Calculated properties

| crystal | space group | theory | remark | formation energy [eV per atom] |
|---|---|---|---|---|
| MnFeGa | Pnma | SevenNet-l3i5 (machine-learned potential) | - | -0.10 |
| HfPt2S6 | C2/m | rev-vdW-DF2 | - | -0.85 |
| SrCoIn | Pnma | PBEsol | - | 0.04 |
| GdIn2 | P6/mmm | HSE06 | doubtful: it includes the strain energy of another functional's geometry | -0.49 |
| HfMo3C2N2 | C2/m | PET-OMat-S (machine-learned potential) | - | -0.45 |
| Ni3Pt4Cu | P4/mmm | MACE-MPA-0 (machine-learned potential) | - | -0.10 |
| VWB4 | Pmmm | PET-MAD-S 1.6 (machine-learned potential) | - | -0.45 |
| RhPtAl2 | P4/mmm | PET-OMat-S (machine-learned potential) | - | -1.02 |
| Al2PAs | R-3m | LDA | doubtful: it includes the strain energy of another functional's geometry | -0.24 |
| Li2OsRuF12 | C2 | SevenNet-0 (machine-learned potential) | - | -2.04 |
| ZrSi5N8 | I-4 | LDA | - | -1.28 |
| ScMn2B6 | Immm | BLYP | doubtful: it includes the strain energy of another functional's geometry | -0.46 |